Simulation summary

The O atom (of those within 4 Å) whose 1s level changes most at an O vacancy holding two H (charge 0) in amorphous In-Ga-Zn-O (In:Ga:Zn = 2:1:3) was studied in r2SCAN (remark: such values missed their lab check; a learned potential made the glass), where its absolute value of C_Q(¹⁷O), averaged over 7 sites equals 3.04 MHz, its minimum absolute nuclear quadrupole coupling constant C_Q of oxygen-17 among 7 sites equals 1.27 MHz, its ¹⁷O NMR quadrupolar coupling magnitude abs(C_Q), highest of 7 sites equals 4.25 MHz and its standard deviation (1σ) of the magnitude of the ¹⁷O quadrupolar coupling constant C_Q over 7 sites equals 0.99 MHz.